{"formula": "IrLuC", "sg": "P4/mmm", "xc": "r2SCAN+rVV10", "D_calc [g/cm3]": 13.65, "decomposition energy (negative if stable) [meV per atom]": 105, "E_coh [eV atom⁻¹]": 7.20, "DOS(E_F) [per eV per atom]": 0.39}
{"formula": "SiH", "sg": "Pnma", "xc": "r2SCAN+D4", "D_calc [g/cm3]": 1.68, "decomposition energy (negative if stable) [meV per atom]": 47}
{"formula": "Li2NiN", "sg": "P6/mmm", "xc": "r2SCAN+rVV10", "D_calc [g/cm3]": 3.40, "E_coh [eV atom⁻¹]": 3.62, "DOS(E_F) [per eV per atom]": 0.311}
{"formula": "TaCsB2O6", "sg": "Cm", "xc": "DFT (r2SCAN)", "D_calc [g/cm3]": 4.89, "decomposition energy (negative if stable) [meV per atom]": -19, "E_coh [eV atom⁻¹]": 6.60}
{"formula": "Zn3Sb4O6F6", "sg": "I-43m", "xc": "DFT (r2SCAN)", "D_calc [g/cm3]": 5.45, "decomposition energy (negative if stable) [meV per atom]": -12, "E_coh [eV atom⁻¹]": 3.92}
{"formula": "CaPbO3", "sg": "Pnma", "xc": "DFT (r2SCAN)", "D_calc [g/cm3]": 7.17, "decomposition energy (negative if stable) [meV per atom]": 17, "E_coh [eV atom⁻¹]": 4.63}
{"formula": "Sn2Pb2La", "sg": "C2/m", "xc": "r2SCAN+rVV10", "D_calc [g/cm3]": 9.13, "decomposition energy (negative if stable) [meV per atom]": 118, "E_coh [eV atom⁻¹]": 3.83, "DOS(E_F) [per eV per atom]": 0.62}
{"formula": "CdBiAgSe3", "sg": "P3m1", "xc": "r2SCAN+rVV10", "D_calc [g/cm3]": 7.68, "decomposition energy (negative if stable) [meV per atom]": 32, "E_coh [eV atom⁻¹]": 2.96}
{"formula": "ScGaO3", "sg": "P63/mmc", "xc": "DFT (r2SCAN)", "D_calc [g/cm3]": 4.92, "decomposition energy (negative if stable) [meV per atom]": 14, "E_coh [eV atom⁻¹]": 6.04}
{"formula": "Föppl-structure dilithium peroxide", "lab value": "density = 2.31 g/cm³", "xc": "DFT (r2SCAN)", "D_calc [g/cm3]": 2.39, "decomposition energy (negative if stable) [meV per atom]": -34, "E_coh [eV atom⁻¹]": 3.74}
{"formula": "Ag4BaAs2", "sg": "Cmmm", "case": "spin-unpolarized", "xc": "DFT (r2SCAN)", "D_calc [g/cm3]": 7.84, "E_coh [eV atom⁻¹]": 3.15, "DOS(E_F) [per eV per atom]": 0.286}
{"formula": "thallium nickelate", "sg": "R3", "xc": "r2SCAN+U", "D_calc [g/cm3]": 9.50, "decomposition energy (negative if stable) [meV per atom]": 60}
{"formula": "BiIn3Li", "sg": "P4mm", "xc": "r2SCAN+rVV10", "D_calc [g/cm3]": 7.50, "decomposition energy (negative if stable) [meV per atom]": 25, "E_coh [eV atom⁻¹]": 2.58, "DOS(E_F) [per eV per atom]": 0.37}
{"formula": "Al3Sc3LiGe2", "sg": "P-62m", "xc": "DFT-PBEsol", "D_calc [g/cm3]": 3.96, "DOS(E_F) [per eV per atom]": 0.38}
{"formula": "RbCl3", "sg": "P4/mmm", "xc": "r2SCAN+rVV10", "D_calc [g/cm3]": 2.33, "decomposition energy (negative if stable) [meV per atom]": 76, "E_coh [eV atom⁻¹]": 2.42}
{"formula": "CaZn2Al2", "sg": "I4/mmm", "xc": "DFT (r2SCAN)", "D_calc [g/cm3]": 3.93, "decomposition energy (negative if stable) [meV per atom]": -38, "E_coh [eV atom⁻¹]": 2.78, "DOS(E_F) [per eV per atom]": 0.34}
{"formula": "CuPSe", "sg": "Cc", "xc": "DFT (r2SCAN)", "D_calc [g/cm3]": 5.00, "E_coh [eV atom⁻¹]": 3.44}
{"formula": "Be2Pt2Os3Tc", "sg": "P4mm", "xc": "DFT (r2SCAN)", "D_calc [g/cm3]": 17.55, "decomposition energy (negative if stable) [meV per atom]": 124, "E_coh [eV atom⁻¹]": 6.50, "DOS(E_F) [per eV per atom]": 0.49}
{"formula": "InMg2Li2", "sg": "R3m", "xc": "DFT (r2SCAN)", "D_calc [g/cm3]": 2.99, "decomposition energy (negative if stable) [meV per atom]": 28, "DOS(E_F) [per eV per atom]": 0.25}
{"formula": "Y5Pt3", "sg": "P63/mcm", "xc": "DFT (r2SCAN)", "D_calc [g/cm3]": 8.94, "decomposition energy (negative if stable) [meV per atom]": 41, "E_coh [eV atom⁻¹]": 5.75, "DOS(E_F) [per eV per atom]": 0.90}
{"formula": "Sc3AlB", "sg": "Pm-3m", "xc": "hybrid DFT (HSE06)", "D_calc [g/cm3]": 2.86}
{"formula": "Ti2O3(OH)2·2H2O", "sg": "Cm", "xc": "r2SCAN+rVV10", "D_calc [g/cm3]": 2.73, "decomposition energy (negative if stable) [meV per atom]": 54, "E_coh [eV atom⁻¹]": 4.86}
{"formula": "YLi9", "sg": "R-3m", "xc": "DFT (r2SCAN)", "D_calc [g/cm3]": 1.07, "E_coh [eV atom⁻¹]": 1.79}
{"formula": "InPdCa2", "sg": "Fm-3m", "xc": "DFT (r2SCAN)", "D_calc [g/cm3]": 5.03, "decomposition energy (negative if stable) [meV per atom]": 141, "E_coh [eV atom⁻¹]": 3.19, "DOS(E_F) [per eV per atom]": 0.57}